{"compound": "a-InGaZnO₄ at a low density of 5.24 g/cm³", "system": "8 O atoms (those within 4 Å of the defect) at an O vacancy holding one H (charge +1; as H on metal; the missing O was bonded to 2 Ga and 1 Zn; nearest metals Ga at 1.8 Å, Zn at 2.0 Å, Ga at 2.7 Å, Zn at 3.1 Å and Zn at 3.6 Å)", "method": "r²SCAN", "remark": "not checked against measurements; a learned potential made the glass; without the cell's charged background, about 0.2 eV higher per unit of positive charge", "average O 1s XPS binding-energy shift (initial-state approximation, referenced to the same atoms without the defect) [eV]": 0.14}